DFT results

the reaction W((CH3)3CN)2(N(CH3)2)2(g) → W(s) + 2 CH3C(CH2)CH3(g) + 4 HCN(g) + 5 H2(g) was studied in r²SCAN+rVV10//rev-vdW-DF2 (remark: this method missed its lab check, putting depositions too far uphill), where its reaction energy without zero-point or thermal corrections equals 10.14 eV, its Δ_rG at 200 °C, p_i = 1 bar for every gas equals 1.78 eV, its Δ_rG at 300 °C, p_i = 1 bar for every gas equals 0.35 eV and its Δ_rG at 400 °C, p_i = 1 bar for every gas equals -1.10 eV.